Calculated properties

orthorhombic TaNb₂Mo₅ [Fmmm] was studied in r2SCAN, where its unit-cell edge length a equals 6.399 Å, its b-axis lattice constant equals 6.405 Å, its lattice parameter c equals 12.81 Å, its ρ_calc equals 10.71 g/cm³, its ⟨d_NN⟩ equals 2.766 Å and its avg. distance from Nb to its 8 NNs equals 2.782 Å.
Within r2SCAN, Al substituting for Zn in MgAgZn2 [I4/mmm] (1 in 16) (remark: doubtful: the k-mesh, or the interpolation on it, may be too coarse) is found to have a unit-cell edge length a of 4.049 Å and a lattice parameter c of 7.853 Å.
Within r2SCAN, Sr at the Ba position in cubic barium disilicide [P4₃32] (substituted fraction x = 1/8) is found to have a unit-cell edge length a of 6.713 Å, a mean distance between the dopant and its 8 nearest neighbours of 3.349 Å and a lattice volume change on a per-atom basis of -1.040 %.
Mn substituting for Co in Ir2Co [C2/m] (16.7% Mn) was studied in PBEsol, where its unit-cell edge length a equals 9.621 Å, its b-axis lattice constant equals 2.680 Å, its lattice parameter c equals 6.229 Å, its mean distance between the dopant and its 12 nearest neighbours equals 2.621 Å and its lattice volume change on a per-atom basis equals 0.052 %.
Within r2SCAN, Al substituting for Ga in chalcopyrite CuGaSe2 [I-42d] (1 in 8) is found to have a unit-cell edge length a of 5.611 Å, a lattice parameter c of 11.08 Å, a mean distance between the dopant and its 4 nearest neighbours of 2.407 Å and a lattice volume change on a per-atom basis of -0.117 %.
Within HSE06, Fe at the In position in h-yttrium indium oxide (substituted fraction x = 1/6) is found to have a unit-cell edge length a of 6.242 Å, a lattice parameter c of 12.16 Å, a mean distance between the dopant and its 5 nearest neighbours of 1.985 Å and a lattice volume change on a per-atom basis of -1.829 %.
Within r2SCAN, Pb3S2Te [P-1] is found to have a unit-cell edge length a of 4.352 Å, a b-axis lattice constant of 7.502 Å and a lattice parameter c of 11.55 Å.
tetragonal Ti₂TaNi₂Al₅ [P4/mbm] was studied in r2SCAN, where its unit-cell edge length a equals 8.644 Å, its lattice parameter c equals 3.924 Å, its ρ_calc equals 5.991 g/cm³, its ⟨d_NN⟩ equals 2.502 Å and its minimum nearest-neighbour distance equals 2.446 Å.